LaPdGa6 [P4/mmm]; r²SCAN; 4s-projected electron count per Ga site in the occupied bands 1.0; centroid of the occupied Ga 4s PDOS (E_F = 0) -6.82 eV; 4p-projected electron count per Ga site in the occupied bands 2.0; centroid of the occupied Ga 4p PDOS (E_F = 0) -3.56 eV